Calculated properties

Within r2SCANh, ordered MgSn0.5Ge0.5Sb0.0625P1.9375 (space group P1, triclinic) is found to have a formation energy of -0.40 eV/atom.